α-cristobalite SiO$_{2}$(101) with a single-silanol density of 4.9 nm⁻², reaction O-Y(C5H5)2* + H2O → O-Y(C5H5)(OH)* + CpH (co-reactant's ligand exchange; following O-H* + YCp3 → O-Y(C5H5)2* + CpH; the grafted Y is bonded to one O and one OH of the surface), A$_{cell}$ = 1.63 nm²
functional: transition-state theory on rev-vdW-DF2//r2SCAN+rVV10
remark: r2SCAN+rVV10 missed its lab check on barriers; the products lie above the transition state
log10(r/s⁻¹) per free site from the gas at 1 Torr and 200 °C: 3.6
log10(r/s⁻¹) per free site from the gas at 1 Torr and 300 °C: 3.3
log10(r/s⁻¹) per free site from the gas at 1 Torr and 400 °C: 3.1
log10 of the rate constant (s⁻¹) for reaction from the adsorbed state at 100 °C: 2.0
log10 of the rate constant (s⁻¹) for reaction from the adsorbed state at 200 °C: 3.9
log10 of the rate constant (s⁻¹) for reaction from the adsorbed state at 300 °C: 5.2

otherwise hydrogen-covered silicon (111) surface, reaction Si3H8(g) → Si2H5* + SiH3* (dissociative adsorption) at two neighbouring top atoms (bare Si and bare Si), in-plane supercell area 1.15 nm²
functional: transition-state theory on RPBE//r2SCAN+rVV10
remark: r2SCAN+rVV10 missed its lab check on barriers; a lower path may exist
log10(rate/s⁻¹) per free site from the gas at 1 Torr, 400 °C: -5.8
log10(rate/s⁻¹) per free site from the gas at 1 Torr, 600 °C: -4.1
log10(rate/s⁻¹) per free site from the gas at 1 Torr, 800 °C: -3.1
log10(rate/s⁻¹) per free site from the gas at 1 Torr, 1000 °C: -2.3

Ge(100)-(2×1), with one I on each dimer atom, etch step (*Ge)2(*GeI)GeI + HF(g) → (*Ge)2GeIF + *GeHI (HF breaking the Ge-Ge dimer bond), 1.28 nm² cell
functional: transition-state theory on HSE06-D3(BJ)//r2SCAN+rVV10 with a ωB97M-V cluster correction
remark: r2SCAN+rVV10 missed its lab check on barriers; a lower path may exist
log10(rate/s⁻¹) per free site, from the gas at 1 Torr and 25 °C: -32.5
log10(rate/s⁻¹) per free site, from the gas at 1 Torr and 250 °C: -17.3
log10(rate/s⁻¹) per free site, from the gas at 1 Torr and 600 °C: -9.0
log10 of the rate constant (s⁻¹) from the adsorbed state at 25 °C: -27.0
log10 of the rate constant (s⁻¹) from the adsorbed state at 250 °C: -10.6

(0001) surface of β-Si$_{3}$N$_{4}$ covered with NH$_{2}$ (6.0 nm⁻²) and NH (6.0 nm⁻²), reaction N-H* + Si2H6 → N-SiH2(SiH3)* + H2 (first ligand exchange), A$_{cell}$ = 1.50 nm²
functional: transition-state theory on r2SCAN+rVV10
remark: this method missed its lab check on barriers
log10(r/s⁻¹) per free site from the gas at 1 Torr and 100 °C: -12.4
log10(r/s⁻¹) per free site from the gas at 1 Torr and 200 °C: -9.5
log10(r/s⁻¹) per free site from the gas at 1 Torr and 300 °C: -7.6
log10(r/s⁻¹) per free site from the gas at 1 Torr and 400 °C: -6.2
log10 of the rate constant (s⁻¹) for reaction from the adsorbed state at 100 °C: -5.6
log10 of the rate constant (s⁻¹) for reaction from the adsorbed state at 200 °C: -1.9